First-principles data

Sn₂Bi₃InSe₈ (C2/m, No. 12) by SevenNet-0 (machine-learned potential) → G_VRH 10.30 GPa, isotropic Young's modulus in the Voigt–Reuss–Hill (VRH) scheme 26.46 GPa, Poisson's ratio (Voigt–Reuss–Hill average) 0.284
YCu₂Ga₂ (I4/mmm, No. 139), Sc_Y, 1 out of 5 by DFT (r2SCAN) → lattice parameter a 4.107 Å, unit cell dimension c 9.893 Å, mean distance between the dopant and its 16 nearest neighbours 3.173 Å, volume change per atom -1.224 %
Ti₂CoNi₂Si₁₀ (R3̄m, No. 166) by DFT (r2SCAN) → DOS near EF (about ±0.4 eV) 0.276 states/eV per atom
HgSb₂, (110) surface slab, roughly 10 Å in thickness, outermost Sb sites occupied by P by hybrid DFT (HSE06) → vacuum work function 4.91 eV
GaAl3Sb4 (P3m1), Ge substituting for Ga, 1 in 4 by DFT (r2SCAN) → lattice parameter a 4.365 Å, unit cell dimension c 14.33 Å, mean distance between the dopant and its 4 nearest neighbours 2.723 Å, volume change per atom 0.517 %
YRuCo2Ga4 (R-3m), Sn substituting for Ga (13-fold site), 1 in 16 by DFT (r2SCAN) → substitutional energy 0.88 eV
(010) CsH₂I surface (Pmmn, No. 59), 11.1 Å thick film by DFT (r2SCAN) → CBM depth below vacuum 0.73 eV
Ag₂TeS₃ (Cc, No. 9) by DD-r2SCANH → calculated electronic band gap 2.51 eV